First-principles data

m-HfO2(-111) with surface hydroxyls present as bridging OH (2.3 nm⁻²) and terminal OH (2.3 nm⁻²), reaction O-H* + MoF6 → O-MoF5* + HF (with that O pulled off the surface), A = 1.31 nm², P = 10 Pa by transition-state theory on r2SCAN+rVV10 (remark: this method missed its lab check on sticking probabilities; a lower path may exist; with estimated vibrations) => log10 of the rate constant of the reverse reaction in s⁻¹ at 250 °C 9.9, log10 of the reaction probability at 250 °C 0.0
bare Ru(0001), reaction TiI4 → TiI3* + I* at a full inhibitor layer of aniline (bound by aniline → C6H6N* + ½ H2; 1.9 per nm²), less one molecule per cell,, 1.57 nm² cell, gas at 10 Pa by transition-state theory on rev-vdW-DF2//r2SCAN+rVV10 (remark: not checked against measurements; an unconfirmed saddle; other bonds change too; with estimated vibrations) => log10 of the rate constant of the reverse reaction in s⁻¹ at 400 °C 12.1, log10 of the reaction probability at 400 °C 0.0
clean (110) facet of W, reaction W(CO)6 → W(CO)5* + CO* at a full inhibitor layer of aniline (bound by aniline → C6H6N* + ½ H2; 2.7 per nm²), less one molecule per cell,, A = 1.48 nm², P = 10 Pa by transition-state theory on r2SCAN+rVV10 (remark: not checked against measurements; from a constrained structure, not a true saddle; other bonds change too; the top may be a constrained point on the way into the layer; with estimated vibrations) => log10 of the rate constant of the reverse reaction in s⁻¹ at 250 °C -23.2
clean TiN(100), reaction Mn(EtCp)2 → C14H17Mn* + H* (by C-H scission, on the surface's metal atoms; Mn(EtCp)2 = bis(ethylcyclopentadienyl)manganese), A = 1.16 nm², P = 10 Pa by transition-state theory on optB88-vdW//r2SCAN+rVV10 (remark: r2SCAN+rVV10 missed its lab check on sticking probabilities; crowded by its periodic images; the product is barely a minimum; with estimated vibrations) => log10 of the rate constant of the reverse reaction in s⁻¹ at 250 °C 12.9
clean (111) facet of Cu, reaction Mo(PhEt)2 → MoC8H10* + C8H10* (Mo(PhEt)2 = bis(ethylbenzene)molybdenum), A = 1.48 nm², P = 10 Pa by transition-state theory on optB88-vdW//r2SCAN+rVV10 (remark: r2SCAN+rVV10 missed its lab check on sticking probabilities; a structure isn't fully relaxed; the path was followed in a higher electronic state; the saddle may be that of another motion; with estimated vibrations) => log10 of the rate constant of the reverse reaction in s⁻¹ at 250 °C -1.7